Calculated properties

Formula  Symmetry  System  Theory  Remark  Result
amorphous In-Ga-Zn oxide (In:Ga:Zn = 1:4:1)  -  O atom (bonded to 3 Ga at 1.86 to 1.91 Å), defect-free, quenched sample 3  DFT (r2SCAN)  such values missed their lab check; a learned potential made the glass  quadrupole coupling C_Q of ¹⁷O 5.34 MHz; field-gradient asymmetry η 0.44
amorphous indium gallium zinc oxide with an atomic ratio of In:Ga:Zn = 2:1:2  -  O atom (bonded to 1 In, 1 Ga and 1 Zn; 3.83 Å from the defect) at an O vacancy holding one H (charge +1; as H on metal; the missing O was bonded to 1 In and 3 Zn; nearest metals Zn at 1.9 Å, Zn at 2.3 Å, Zn at 2.5 Å, In at 2.8 Å and Zn at 3.8 Å)  LAK on r2SCAN geometries  such values missed their lab check; a learned potential made the glass  quadrupole coupling C_Q of ¹⁷O 3.99 MHz
vacuum-separated ZrO2 (111) slab containing 5 cation layers and constructed from the monoclinic structure (space group P21/c)  -  adsorbate density 3 HCl/49 Å² on each face  r2SCAN+rVV10  not checked against measurements; sensitive to the arrangement of H  change in ionisation energy from the bare film (from the bulk band edge, mean of both faces) 1.86 eV
HfF4(100) slab  -  ligand transfer F* + BCl3 → Cl* + BFCl2, which hands Cl to a top Hf atom (originally bonded to 6 F; already with 1 Cl in place of as many F), simulation cell with a 1.52 nm² cross-section parallel to the surface  RPBE//r2SCAN+rVV10  r2SCAN+rVV10 missed its lab check on barriers; a more strongly bound state lies off this path; no saddle was found  overall barrier (largest rise from any state to a later one, desorption included) 0.88 eV
lone H ad-atom on Ru(10-10)  -  -  r2SCAN+rVV10  not checked against measurements; the slab's magnetism may be an artefact  adsorption energy from the free atom (negative if bound) -2.962 eV
ordered ZnSe0.25S0.75  No. 215  Si_Zn, ordered phase of the alloy, optimal growth conditions for incorporation, chemical potentials of 0 eV (Si) and -0.83 eV (Zn) relative to their elemental references  r2SCAN with HSE06 band edges  not converged with the cell's size; not checked against measurements  formation energy with Fermi level at valence band top (charge -2) 9.28 eV
Ge(100)-(2×1) passivated with one H per dimer atom (two per dimer) at an adsorbed HCl coverage of 4.7 per nm²  -  reaction HCl(g) → HCl(surface, split or whole), simulation cell with a 1.28 nm² cross-section parallel to the surface  r2SCAN+rVV10  this method missed its lab check on metals; a rebuilt layer, which a real surface needn't reach  mean reaction energy (from zero up to this coverage) -0.48 eV; mean reaction energy (from 3.1 per nm² up to this coverage) -0.40 eV
splitting of adsorbed SiHCl3 into adsorbed SiHCl2 and one chlorine adatom on Si-terminated CoSi2(111) with silicon predeposited at an areal density of 16.1 atoms/nm²  -  1.12 nm² of surface per periodic cell  RPBE//rev-vdW-DF2  it binds differently on the clean surface  energy of the transition state less that on the clean surface, both relative to the gas -0.28 eV
aqueous Si–N bond cleavage by HF at a Si(OH)-NH corner site of the Si4(NH)6 cage model of silicon nitride (other corners H-terminated)  -  extra explicit waters: 3, etchant: 1 M, mechanism: associative, path: alternative to the lowest found  ωB97M-V/SMD//B3LYP-D4  this method missed its lab check; ωB97M-V's Si-N barriers are far below those from measured etch rates  Gibbs energy barrier at 25 °C (largest rise from the reactants or any minimum reached first) 20.1 kJ/mol
thermally activated ALD of Rh on rhodium (211) with a Rh(hexafluoroacetylacetonato)(CO)2 half-cycle followed by the NH3 half-cycle  -  doses: 10 Pa for 2 s then 100 Pa for 10 s, with 5 s purges, hfac: hexafluoroacetylacetonate  a mean-field microkinetic model on rev-vdW-DF2 (worse than guessing on published processes)  this model missed its lab check; every site acts as a step edge in the model; the precursor already loosens a ligand as it lands; the model has no sink for the precursor's carbon, so any that stays limits growth; the precursor may go on decomposing, so the real window may end far lower; the film may be impure  lowest temperature of the ALD window (scanned from 50 to 400 °C) 325 °C
4H-SiC  P63mc  Mg on Si's site next to Si on C's site, 4H polytype, charge +3, Cs symmetry, local vibrational mode: the 2nd highest of 4, mostly of atoms other than the defect's Si, in a phonon gap  PBEsol at r2SCAN's lattice  its lab check passed, but had no case like this  harmonic wavenumber 667 cm-1
α-quartz SiO2  P3221  Ga on Si's site next to S on O's site, charge +2, C1 symmetry, local vibrational mode: the only one, mainly a stretch of O-S, in a phonon gap  DFT (r2SCAN)  its lab check passed, but had no case like this; may lie within the host's longitudinal optical band  harmonic wavenumber 893 cm-1; harmonic wavenumber (³⁴S in place of ³²S at the defect's S) 886 cm-1
palladium silicide (Pd2Si)  No. 189  Na_Si, most favorable crystallographically distinct site, rich conditions limited only by the pure elements or spontaneous vacancies, no other intermetallics or compounds included  optB86b-vdW on r2SCAN geometries  not checked against measurements  solution energy (Pd-rich, Na from bulk Na) -0.08 eV; solution energy (Si-rich, Na from bulk Na) 1.95 eV
niobium phosphide (NbP)  No. 109  isolated 1.09 nm thick (112) slab, 10 atomic planes, asymmetric terminations, Nb-terminated upper surface with an ordered array of 3.4 Cl adatoms per nm², 300 K, current parallel to [11-1]  DFT (r2SCAN)  not checked against measurements; magnetic here, unlike the bulk, perhaps spuriously; functionals differ widely on its moments  ballistic conductance per width (Fermi level shifted by -0.2 eV) 2.01 G₀/nm; ballistic conductance per width (Fermi level shifted by -0.1 eV) 2.36 G₀/nm; ballistic conductance per width (Fermi level shifted by +0.1 eV) 2.02 G₀/nm; ballistic conductance per width (Fermi level shifted by +0.2 eV) 2.64 G₀/nm
zinc-blende GaP  F-43m  Si on Ga's site next to Zn on Ga's site, charge 0  DFT (r2SCAN)  -  Bader charge of Ga (mean over 4 atoms 5.1 Å from the defect's centre) 0.80 e; Bader charge of Ga (one atom 5.8 Å from the defect's centre) 0.80 e
AlFI adsorbed on the (100) facet of NiAl with Al as the terminating layer  -  -  rev-vdW-DF2  some starts fell apart, so it may be short-lived  net Bader charge on the adsorbate -0.75 e; work function change on adsorption (one adsorbate per 1.0 nm²) 0.69 eV; highest harmonic wavenumber of the adsorbate 784 cm-1
product complex of the gas-phase protolysis Ru(acac)2(CO)2 + HCl → Ru(acac)Cl(CO)2 + Hacac  -  singlet; Hacac: acetylacetone (enol), acac: acetylacetonate  PW6B95-D3(BJ)//ωB97X-D3(BJ)  not checked against measurements  enthalpy at 298 K relative to the separated reactants -42.0 kJ/mol
V_O near the a-HfO2/a-Al2O3 interface  -  0.9 Å from interface 1 in a-Al2O3, coordinated by 2 Al and 1 Hf  hybrid DFT (HSE06)  one site in one model; a metastable level; a lower structure may be missing; this method missed its lab check; includes rebonding  vertical level above valence band of amorphous HfO2 (charge +1 to +2) 1.29 eV; relaxation energy after the vertical transition (charge +1 to +2) 2.67 eV; mass-weighted displacement ΔQ between the charge states (+2/+1) 16.1 amu^½ Å
a Ga vacancy near the interface of pseudomorphic Al0.25Ga0.75N on GaN(0001)  -  6.1 Å into the Al0.25Ga0.75N from interface 2, the N face, (000-1), of GaN against Al0.25Ga0.75N, at a site bonded to 4 N  TASK  one site in one model; the defect moves or rebonds away from this site; includes a wider rearrangement of the stack; not converged with the cell's size; the same calculation in HSE06 missed its lab check  effective correlation energy U (charge +3) 1.01 eV
TiO2:Sb (rutile, 4 Sb_Ti and 1 V_Ti in 16 formula units)  -  stress-free C2/m cell, most stable ordering found, in the frame of the ideal rutile cell with a ≤ b  PBEsol on r2SCAN+rVV10 geometries  this method missed its lab check; the rutile cell can't hold a distortion that may lower it  optical permittivity along a 5.77; optical permittivity along b 5.83; optical permittivity along c 6.87
HfSiO4  I41/amd  P on Si's site next to Ti on Hf's site, charge -1, spin 1, about Cs symmetry, nucleus: Ti with 7 O at 2.13 to 2.46 Å, part of the defect and with the most spin  PBEsol on HSE06 geometries  transition-metal guests' couplings missed their lab check; much of the isotropic part may be the PAW potential's error; the orbital term is left out, and may be large  isotropic ⁴⁷Ti hyperfine coupling a 33.5 MHz
zinc-blende InP  F-43m  N on P's site next to a vacancy of P, charge +1, C1 symmetry, local vibrational mode: the 2nd highest of 3  DFT (r2SCAN)  the structure may be metastable in r2SCAN  isotope shift of the harmonic wavenumber (¹⁵N in place of ¹⁴N at the defect's N) -13.4 cm-1
c-indium(III) oxide  -  Sn_In-O_i, charge 0, spin 1/2, on the In site with 6 O at a mean 2.19 Å, about C1 symmetry, nucleus: In with 6 O at 2.12 to 2.28 Å, 2.53 Å from the atom with the most spin  PBEsol on HSE06 geometries  this charge is never the stable one; the isotropic part lacks core polarization  isotropic ¹¹⁵In hyperfine coupling a -63.3 MHz; axial ¹¹⁵In hyperfine coupling b (A∥ = a + 2b) 3.66 MHz
magnesium aluminate spinel  No. 227  Rh_Mg, μ_i = μ_i(pure element) for every species  rev-vdW-DF2 with HSE06 band edges  not checked against measurements  formation energy with Fermi level in mid gap 7.47 eV; most stable charge with Fermi level in mid gap 0.00 e
polar orthorhombic ZrO2 (space group 29) with cation-site Y at 12.5% and compensating O vacancies on 3.12% of the O sublattice  -  Zr28Y4O62 SQS (one configuration), (001) film strained biaxially by +2%, collective polarization reversal with role reversal of polar and spacer layers  r2SCAN+rVV10  not checked against measurements; a more distorted form of the stress-free polar phase is lower  switching barrier 17.2 meV per formula unit; energy of the reversed state relative to the start, with the dopants left in place 14.9 meV per formula unit; spontaneous polarization (half the charge switched along c) 37.8 μC/cm²
Rh2Si  No. 62  Co2Si structure with b < a < c, sheared on the (101) plane in the [010] direction, remaining stresses relaxed to zero  DFT (r2SCAN)  -  stiffness of the softest long-wavelength acoustic wave (at 10.5% shear strain) 14.2 GPa
amorphous indium gallium zinc oxide with an atomic ratio of In:Ga:Zn = 2:3:1  -  O atom (neighbours Ga at 1.95 Å (which has 5 O), Zn at 1.99 Å (4 O), In at 2.13 Å (6 O); 3.48 Å from the defect) at an O vacancy (charge 0; the missing O was bonded to 1 In and 2 Ga; nearest metals In at 1.4 Å, Ga at 2.0 Å, Ga at 2.5 Å, Zn at 3.5 Å and Ga at 3.5 Å), broadened by 1 eV, energy scale aligned to the experimental peak of ZnO  r2SCAN with a full core hole  such values missed their lab check; a learned potential made the glass  onset of the O K-edge absorption (where the cross-section reaches 0.25 Mb) 531.99 eV; centroid of the O K-edge absorption (over 528 to 548 eV) 538.28 eV; peak energy of the O K-edge absorption (1st of 2 peaks) 534.4 eV; peak energy of the O K-edge absorption (2nd of 2 peaks) 539.5 eV
HfZrO4  Pc  Al on Hf's site next to F on O's site, polar orthorhombic phase, Hf and Zr in alternate (001) planes, charge +1, spin 1/2, on the O site with 2 Hf and 1 Zr at a mean 2.11 Å, about C1 symmetry, nucleus: Al with 5 O at 1.84 to 1.96 Å, part of the defect, 1.96 Å from the atom with the most spin  hybrid DFT (HSE06)  a lower, rearranged state exists  net spin on the atom (in its Voronoi cell) -0.008 electrons; net s spin on the atom (in its PAW sphere) -0.003 electrons; net p spin on the atom (in its PAW sphere) -0.005 electrons; net d spin on the atom (in its PAW sphere) -0.001 electrons
amorphous Al2O3/bixbyite In2O3(001) heterostructure containing a near-interface C_O center with extra H  -  6.2 Å inside the bixbyite In2O3 layer, measured from interface 1  HISS  one site in one model; the defect moves or rebonds away from this site; an unsure charge correction; the passivant doesn't stay bonded at the defect; includes a wider rearrangement of the stack; its depth differs with its charge; not checked against measurements  binding energy (positive if bound) relative to a free H atom (charge +5 before and after) 3.27 eV
cyclo[CH(O)CHCHCH2CHCH]_ad + O_ad → cyclo[CH(O)CHCHCHCHCH]_ad + OH_ad on the (100) surface of Ir  -  -  harmonic transition-state theory on RPBE//rev-vdW-DF2  -  log10 of the forward rate constant in s⁻¹ (200 °C, per site at unit coverages) 3.2; log10 of the forward rate constant in s⁻¹ (300 °C, per site at unit coverages) 5.0; log10 of the forward rate constant in s⁻¹ (400 °C, per site at unit coverages) 6.2; log10 of the backward rate constant in s⁻¹ (300 °C, per site at unit coverages) 1.7
amorphous indium gallium zinc oxide with an atomic ratio of In:Ga:Zn = 3:2:1  -  In atom (bonded to 5 O; 3.71 Å from the defect) at an O vacancy (charge +2; the missing O was bonded to 1 In, 1 Ga and 1 Zn; nearest metals Ga at 2.2 Å, In at 2.5 Å, Zn at 2.6 Å, In at 3.1 Å and Ga at 3.5 Å)  LAK on r2SCAN geometries  such values missed their lab check, which had only other elements; a learned potential made the glass  quadrupole coupling C_Q of ¹¹⁵In -230 MHz
substitutional W on the Ru sublattice at the Σ7 (321)/[-111] STGB in CsCl-type RuAl  -  solute on the Ru site 2.1 Å away from the interface plane, boundary area of 1.00 nm² per solute atom  DFT (r2SCAN)  not checked against measurements  segregation energy from a substitutional site in bulk RuAl (negative if bound) -0.43 eV